crystal; case; theory; remark; result
aqueous Si(OH)F2-OSiH3 + OH⁻ reaction (Si–O cleavage, SiO2 cluster model); 3 further explicit waters, etchant at 1 mol/L, an alternative to the lowest path found, associative path; LC-ωPBE-D3(BJ)/SMD//B3LYP-D4; this method missed its lab check; Gibbs energy barrier at 25 °C (largest rise from the reactants or any minimum reached first) 63.4 kJ/mol
splitting of the Si–Si linkage in Si(SiH3)(OH)2-SiH3 (a molecular model of silicon) by the combined action of HF and H3O⁺ in water; 3 further explicit waters, etchant at 1 mol/L, its parts already together, associative path; ωB97M-V/C-PCM//B3LYP-D4; this method missed its lab check; "Gibbs energy barrier at 25 °C (largest rise from the reactants or any minimum reached first) 113.0 kJ/mol; log10 of the Eyring rate per bond in s⁻¹ (25 °C, 1 mol/L of preassociated etchant) -7.0"
the aqueous cleavage of the Si-O bond of Si(OSi(OH)3)2F-OSi(OH)3 (a cluster model of SiO2) by water (helped by H3PO4); 3 further explicit waters, etchant at 1 mol/L, associative path; LC-ωPBE-D3(BJ)/SMD//B3LYP-D4; this method missed its lab check; "Gibbs energy barrier at 25 °C (largest rise from the reactants or any minimum reached first) 64.5 kJ/mol; log10 of the Eyring rate per bond in s⁻¹ (25 °C, 1 mol/L of etchant) 1.5"
H3O⁺-mediated Zr–O bond hydrolysis in Zr(OH)3–OZr(OH)3 (ZrO2 cluster model) in aqueous solution; 3 further explicit waters, etchant at 1 mol/L, hydrolysis; ωB97M-V/SMD//B3LYP-D4; "this method missed its lab check; the metal has fewer neighbors than in many solids, so may react far more easily than its film; the metal may hold too few waters; ωB97M-V's barriers on metals are below measured ones; forms with a further bridge, which can be much lower, were left out"; "Gibbs energy barrier at 25 °C (largest rise from the reactants or any minimum reached first) 58.1 kJ/mol; log10 of the Eyring rate per bond in s⁻¹ (25 °C, 1 mol/L of etchant) 2.6"